| formula | system | theory | remark | result |
|---|---|---|---|---|
| SiHOH(a) → OH(a) + SiH(a) on the ruthenium (0001) surface | - | harmonic transition-state theory on optB88-vdW//rev-vdW-DF2 | the same calculation in rev-vdW-DF2 missed its lab check on barriers; the barrier may be far too high, as the path may not begin at the reactant's lowest pose | log10 of the backward rate constant in s⁻¹ (300 °C, per site at unit coverages) 8.2 |
| splitting of Ta(CH3)Cl2* into TaCl2* and CH3* on the TaSi2(10-12) surface with silicon as the outermost layer | - | harmonic transition-state theory on rev-vdW-DF2 | this method missed its lab check on barriers | log10 of the backward rate constant in s⁻¹ (300 °C, per site at unit coverages) 4.4 |
| reaction Ta(NH3)Cp(CO)2* → Ta(NH3)Cp(CO)* + CO* on N-terminated ε-TaN(10-11) | - | harmonic transition-state theory on r²SCAN+rVV10//rev-vdW-DF2 | the same calculation in rev-vdW-DF2 missed its lab check on barriers; the barrier may be far too high, as the path may not begin at the reactant's lowest pose; an earlier saddle may be higher | log10 of the backward rate constant in s⁻¹ (300 °C, per site at unit coverages) 5.7 |
| *N2H4 → *NH2NH + *H on NH*-precovered Mo(110), 7.1 NH* nm⁻² | 1.12 nm² surface supercell | harmonic transition-state theory on r²SCAN+rVV10//rev-vdW-DF2 | the same calculation in rev-vdW-DF2 missed its lab check on clean surfaces' barriers; the layer rearranges into a lower form than its reference; the layer has a lower arrangement that the search missed; the layer rearranges into a higher form than its reference, and a lower one may exist; the search may have missed a lower arrangement of the layer | log10 of the backward rate constant in s⁻¹ (300 °C, per site at unit coverages) -2.8 |
| reaction Hf(N(CH3)2)2N* → Hf(N(CH3)2)N* + N(CH3)2* on Hf/N-terminated HfN(100) | - | harmonic transition-state theory on rev-vdW-DF2 | this method missed its lab check on barriers; the program warned about an electronic state; the saddle has no imaginary mode on a rigid slab | log10 of the backward rate constant in s⁻¹ (300 °C, per site at unit coverages) 8.1 |
| reaction B2* → 2 B* on Ni-terminated δ-Ni2Si(100) (axes b < a < c) | - | harmonic transition-state theory on rev-vdW-DF2 | this method missed its lab check on barriers; the saddle has no imaginary mode on a rigid slab; the surface itself rearranges; a lower minimum than the products' lies just after the saddle | log10 of the backward rate constant in s⁻¹ (300 °C, per site at unit coverages) 11.6 |
| PO* → O* + P* on the Si-terminated PtSi(011) surface (b < a < c setting) | - | harmonic transition-state theory on optB88-vdW//rev-vdW-DF2 | the same calculation in rev-vdW-DF2 missed its lab check on barriers; the surface itself rearranges | log10 of the backward rate constant in s⁻¹ (300 °C, per site at unit coverages) 9.3 |
| NbCl2* + H* → NbCl* + HCl* on Si-terminated NbSi2(10-12) | - | harmonic transition-state theory on r²SCAN+rVV10//rev-vdW-DF2 | the same calculation in rev-vdW-DF2 missed its lab check on barriers | log10 of the backward rate constant in s⁻¹ (300 °C, per site at unit coverages) 11.4 |
| cleavage of CH2C(C)CH2* into CH2CCH2* and adsorbed carbon on θ-CuAl2(001) terminated by Al | - | harmonic transition-state theory on rev-vdW-DF2 | this method missed its lab check on barriers; the saddle has no imaginary mode on a rigid slab; a much lower path may exist | log10 of the backward rate constant in s⁻¹ (300 °C, per site at unit coverages) 2.6 |
| the reaction NH3* + Br* → NH2* + HBr* on Al-terminated γ-TiAl(110) | - | harmonic transition-state theory on optB88-vdW//rev-vdW-DF2 | the same calculation in rev-vdW-DF2 missed its lab check on barriers | log10 of the backward rate constant in s⁻¹ (300 °C, per site at unit coverages) 8.3 |
| SiH3F(a) → SiH3(a) + F(a) on the Ir(111) facet | - | harmonic transition-state theory on RPBE//rev-vdW-DF2 | it probably has a faster way to split; only an estimate, as no saddle converged; a reactant or product has no intact minimum | log10 of the backward rate constant in s⁻¹ (300 °C, per site at unit coverages) 13.1 |
| the reaction Ni(tmeda)Cl2* + AlCl2* → Ni(tmeda)Cl* + AlCl3* on Al/Ni-terminated NiAl(110) | tmeda: tetramethylethylenediamine | harmonic transition-state theory on optB88-vdW//rev-vdW-DF2 | the same calculation in rev-vdW-DF2 missed its lab check on barriers; the saddle is only one stage's, and another may be higher; DFT didn't follow the whole path | log10 of the backward rate constant in s⁻¹ (300 °C, per site at unit coverages) 0.3 |
| reaction SiI* → I* + Si* on Si/Ti-terminated C54-TiSi2(131) (axes a < b < c) | - | harmonic transition-state theory on rev-vdW-DF2 | this method missed its lab check on barriers | log10 of the backward rate constant in s⁻¹ (300 °C, per site at unit coverages) 0.3 |
| reaction Cu(hfac)2* → Cu(CF3C(O)CC(CF3)O)(hfac)* + H* on Cu(111) | hfac: hexafluoroacetylacetonate | harmonic transition-state theory on RPBE//rev-vdW-DF2 | the barrier may be too low, as DFT didn't follow the whole path | log10 of the backward rate constant in s⁻¹ (300 °C, per site at unit coverages) 7.6; log10 of the reaction probability per collision from the gas (300 °C) -21.7 |
| the reaction SiCl2SiCl3* → SiCl3* + SiCl2* on Si-terminated tetragonal MoSi2(112) precovered with 7.3 N per nm² | 1.24 nm² cell | harmonic transition-state theory on r²SCAN+rVV10//rev-vdW-DF2 | the same calculation in rev-vdW-DF2 missed its lab check on clean surfaces' barriers; the surface itself rearranges; the layer rearranges into a lower form than its reference; the layer has a lower arrangement that the search missed; may include a further rebuilding of the surface; a lower path, on which other bonds change too, may exist | log10 of the backward rate constant in s⁻¹ (300 °C, per site at unit coverages) 0.6 |
| reaction of adsorbed CpTiCl3 with adsorbed Al(CH3)2Cl to give adsorbed CpTiCl2 and Al(CH3)2Cl2 on Al3Ti(110) with Al termination | - | harmonic transition-state theory on optB88-vdW//rev-vdW-DF2 | the same calculation in rev-vdW-DF2 missed its lab check on barriers; only an estimate, as no saddle converged | log10 of the backward rate constant in s⁻¹ (300 °C, per site at unit coverages) 3.7 |
| WO(a) → W(a) + O(a) dissociation step on the Si-terminated (112) facet of tetragonal WSi2 | - | harmonic transition-state theory on RPBE//rev-vdW-DF2 | the surface itself rearranges; the saddle has no imaginary mode on a rigid slab; a much lower path may exist | log10 of the backward rate constant in s⁻¹ (300 °C, per site at unit coverages) 5.5 |
| F loss from adsorbed Mo(NH)F to give Mo(NH)* and F* on β-Mo2N(001) with Mo/N termination | - | harmonic transition-state theory on RPBE//rev-vdW-DF2 | the program warned about an electronic state | log10 of the backward rate constant in s⁻¹ (300 °C, per site at unit coverages) 9.5 |
| surface reaction hfac(ads) + H2O2(ads) → Hhfac(ads) + OOH(ads) on Rh(111) | Hhfac: hexafluoroacetylacetone (enol), hfac: hexafluoroacetylacetonate | harmonic transition-state theory on r²SCAN+rVV10//rev-vdW-DF2 | the same calculation in rev-vdW-DF2 missed its lab check on barriers; a bond is so stretched that an adsorbate may be little more than its pieces; the slab's lower magnetic state isn't used | log10 of the backward rate constant in s⁻¹ (300 °C, per site at unit coverages) 9.6 |
| bond scission in adsorbed Si3H8 yielding SiH3SiH2SiH2* + H* on the Ni/Si termination of NiSi(010) (Miller indices for b < a < c) | - | harmonic transition-state theory on rev-vdW-DF2 | this method missed its lab check on barriers; the barrier may be too low, as DFT didn't follow the whole path | log10 of the backward rate constant in s⁻¹ (300 °C, per site at unit coverages) 7.3; log10 of the reaction probability per collision from the gas (300 °C) 0.0 |
| the reaction CoCp2* → Co(cyclo[CCHCHCHCH])(Cp)* + H* on Co(0001) | - | harmonic transition-state theory on r²SCAN+rVV10//rev-vdW-DF2 | the same calculation in rev-vdW-DF2 missed its lab check on barriers; its magnetic state may differ from rev-vdW-DF2's; it probably has a faster way to split | log10 of the backward rate constant in s⁻¹ (300 °C, per site at unit coverages) -5.7 |
| elementary step chain-C6* → CCCCC* + C* on CoSi2(111) (Si termination) | chain-C6: a chain of bare carbon atoms | harmonic transition-state theory on RPBE//rev-vdW-DF2 | the surface itself rearranges; a lower minimum than the products' lies just after the saddle | log10 of the backward rate constant in s⁻¹ (300 °C, per site at unit coverages) 9.3 |
| AlH(CH3)2F* + RhF5* → Rh(CH3)F5* + AlH(CH3)F* on RhAl(110) (Al/Rh termination) | - | harmonic transition-state theory on r²SCAN+rVV10//rev-vdW-DF2 | the same calculation in rev-vdW-DF2 missed its lab check on barriers; only an estimate, as no saddle converged | log10 of the backward rate constant in s⁻¹ (300 °C, per site at unit coverages) 13.1 |
| reaction CCHC* → CHC* + C* on Si-terminated HfSi(210) (axes b < c < a) | - | harmonic transition-state theory on RPBE//rev-vdW-DF2 | the surface itself rearranges | log10 of the backward rate constant in s⁻¹ (300 °C, per site at unit coverages) 6.5 |
| H2O* + Cl* → HCl* + OH* on Al-terminated RuAl(100) | - | harmonic transition-state theory on r²SCAN+rVV10//rev-vdW-DF2 | the same calculation in rev-vdW-DF2 missed its lab check on barriers | log10 of the backward rate constant in s⁻¹ (300 °C, per site at unit coverages) 12.6 |
| the reaction SiF4* → SiF3* + F* on Si/Ti-terminated Ti5Si3(0001) | - | harmonic transition-state theory on RPBE//rev-vdW-DF2 | its magnetic state may differ from rev-vdW-DF2's; the program warned about an electronic state; the barrier may be too low, as DFT didn't follow the whole path | log10 of the backward rate constant in s⁻¹ (300 °C, per site at unit coverages) 0.1 |
| the reaction AlI2* + CoCl2* → AlClI2* + CoCl* on Al/Co-terminated CoAl(110) | - | harmonic transition-state theory on r²SCAN+rVV10//rev-vdW-DF2 | the same calculation in rev-vdW-DF2 missed its lab check on barriers; an adsorbate has partly split; the energy of spin polarization is rev-vdW-DF2's; the program warned about an electronic state; close to its periodic image, so may depend on the cell's size; may be too high, as its change with spin is borrowed; only an estimate, as no saddle converged; the slab's lower magnetic state isn't used; further bonds break past the saddle | log10 of the backward rate constant in s⁻¹ (300 °C, per site at unit coverages) 7.3 |
| conversion of Si2H6* + F* into SiH3SiH2* + HF* on the Si-terminated IrSi(011) slab (bulk cell with b < a < c) | - | harmonic transition-state theory on r²SCAN+rVV10//rev-vdW-DF2 | the same calculation in rev-vdW-DF2 missed its lab check on barriers; an adsorbate has partly split; the path may rise further; only an estimate, as no saddle converged | log10 of the backward rate constant in s⁻¹ (300 °C, per site at unit coverages) 5.7 |
| the reaction W((CH3)3CN)2* + O* → W(CH3C(CH2)(CH3)N)((CH3)3CN)* + OH* on W(110) | - | harmonic transition-state theory on optB88-vdW//rev-vdW-DF2 | the same calculation in rev-vdW-DF2 missed its lab check on barriers; a ligand is bound by another atom than usual | log10 of the backward rate constant in s⁻¹ (300 °C, per site at unit coverages) 5.5 |
| SiCl3OC(CH3)(CHC(CH3)(O))* → acac* + SiCl3* on Co/Si-terminated CoSi(100) | acac: acetylacetonate | harmonic transition-state theory on rev-vdW-DF2 | this method missed its lab check on barriers; only an estimate, as no saddle converged | log10 of the backward rate constant in s⁻¹ (300 °C, per site at unit coverages) 1.8; log10 of the reaction probability per collision from the gas (300 °C) 0.0 |